* NbPdGa (P63/mmc): r2SCAN meta-GGA Bader partial charge averaged over Nb sites 1.00 e, Bader partial charge averaged over Pd sites -0.97 e, Bader partial charge averaged over Ga sites -0.03 e
* GaTiMn2 (Fm-3m): r2SCAN meta-GGA (remark: metallic, and in good metals electrons carry most of the heat) B/G 1.50, longitudinal acoustic velocity 4.95 km/s, vt 2.94 km/s, average sound velocity 3.26 km/s, θ_Debye 400 K, minimum lattice thermal conductivity κ_min 1.0 W/mK